Computed values

When substitutional indium on the zinc site in Zr2CoZn [P4/mmm] (substitution level 1/8) is calculated with r²SCAN, the average DOS within approximately ±0.4 eV of the Fermi level is 0.596 states/eV per atom, the M_tot per cell is 0.000 Bohr magnetons and the maximum local spin moment is 1.642 Bohr magnetons. We ran PBEsol on Hf substituting for Ta (next to 8 W) in Ta4W3Ir [Pmmm] (12.5% Hf) and found that its average DOS within approximately ±0.4 eV of the Fermi level is 0.554 states/eV per atom. When Co2AgAl3 [P4/mmm] is calculated with PBEsol, the average DOS within approximately ±0.4 eV of the Fermi level is 0.475 states/eV per atom, the VRH shear modulus G is 68.97 GPa, the VRH Young's modulus is 179.5 GPa, the single-crystal elastic constant C11 is 262.5 GPa, the single-crystal elastic constant C12 is 90.58 GPa and the single-crystal elastic constant C13 is 128.2 GPa. We ran r²SCAN on Sr3HfFe2O9 [P-3m1] and found that its average DOS within approximately ±0.4 eV of the Fermi level is 0.090 states/eV per atom, its spin polarization near the Fermi level is 68.66 % and its maximum local spin moment is 3.441 Bohr magnetons. When substitutional silver on the mercury site in Cu2HgSnS2Te2 [Fmm2] (substitution level 1/4) is calculated with r2SCAN+SOC, the average DOS within approximately ±0.4 eV of the Fermi level is 0.283 states/eV per atom. We ran PBEsol on Ca2Nb2SnGe [Cmcm] and found that its average DOS within approximately ±0.4 eV of the Fermi level is 0.606 states/eV per atom, its highest Γ-point phonon frequency of the simulation cell is 251.9 cm^-1 and its E_mix (ref. CaNbGe and CaNbSn, both I4/mmm) is 18.63 meV/atom. We ran OFR2 on HfMo2N3 [P6322] and found that its average DOS within approximately ±0.4 eV of the Fermi level is 0.412 states/eV per atom. We ran r2SCAN+D3(BJ)-ATM on a neutral phosphorus monovacancy in Ti5P3 [P63/mcm] (32-atom simulation cell) and found that its average DOS within approximately ±0.4 eV of the Fermi level is 0.786 states/eV per atom. We ran AM05 on a neutral carbon interstitial in HfTa2Nb3N6 [P-6m2] (48-atom simulation cell) and found that its average DOS within approximately ±0.4 eV of the Fermi level is 0.241 states/eV per atom. When substitutional gold on the rhodium site in TiIr6Rh [Fm-3m] (substitution level 1/4) is calculated with PBEsol, the average DOS within approximately ±0.4 eV of the Fermi level is 0.866 states/eV per atom. We ran r²SCAN on substitutional barium on the lanthanum site (14-fold site) in La3Ir2 [R-3] (substitution level 1/18) and found that its average DOS within approximately ±0.4 eV of the Fermi level is 0.739 states/eV per atom. When a neutral barium monovacancy (14-fold site) in Ba3In5 [P63/mmc] (32-atom simulation cell) is calculated with r²SCAN, the average DOS within approximately ±0.4 eV of the Fermi level is 0.514 states/eV per atom. When NpOI [P4/nmm] is calculated with HSE06+D3(BJ) (remark: doubtful), the average DOS within approximately ±0.4 eV of the Fermi level is 0.017 states/eV per atom. When Ba substituting for Sr in SrY3Zn4 [P4/mmm] (1 in 4) is calculated with HSE06, the average DOS within approximately ±0.4 eV of the Fermi level is 0.618 states/eV per atom. When a neutral Bi vacancy in YbBi2O4I [P4/mmm] (32-atom cell) is calculated with LAK, the average DOS within approximately ±0.4 eV of the Fermi level is 0.848 states/eV per atom. When Zr6C3O2 [C2/m] is calculated with TM, the average DOS within approximately ±0.4 eV of the Fermi level is 0.307 states/eV per atom. We ran HSE12s on Ca2Ru3CoGe4 [P-4m2] and found that its average DOS within approximately ±0.4 eV of the Fermi level is 0.336 states/eV per atom. We ran HSE06 on a neutral boron monovacancy (5-fold site) in YTaCo4B4 [P4/mmm] (40-atom simulation cell) and found that its average DOS within approximately ±0.4 eV of the Fermi level is 0.360 states/eV per atom. When ZrCoNiIn [F-43m] is calculated with HSE06, the average DOS within approximately ±0.4 eV of the Fermi level is 0.151 states/eV per atom, the spin polarization near the Fermi level is 79.02 % and the maximum local spin moment is 1.802 Bohr magnetons. When Sc5Bi2Sb2Te [C2/m] is calculated with GAM, the average DOS within approximately ±0.4 eV of the Fermi level is 0.363 states/eV per atom. When substitutional chromium on the molybdenum site in MoN [P3m1] (substitution level 1/18) is calculated with r²SCAN, the average DOS within approximately ±0.4 eV of the Fermi level is 0.524 states/eV per atom, the spin polarization near the Fermi level is 2.29 %, the M_tot per cell is 2.773 Bohr magnetons and the maximum local spin moment is 2.720 Bohr magnetons. We ran PBEsol on Hf3ZrN [Pm-3m] and found that its average DOS within approximately ±0.4 eV of the Fermi level is 0.809 states/eV per atom. We ran r²SCAN on D019 WCo3 and found that its average DOS within approximately ±0.4 eV of the Fermi level is 0.615 states/eV per atom, its spin polarization near the Fermi level is -0.85 % and its maximum local spin moment is 0.588 Bohr magnetons. When substitutional lithium on the silver site in PtAgCu8Al2 [P1] (substitution level 1/4) is calculated with HSE06, the average DOS within approximately ±0.4 eV of the Fermi level is 0.227 states/eV per atom.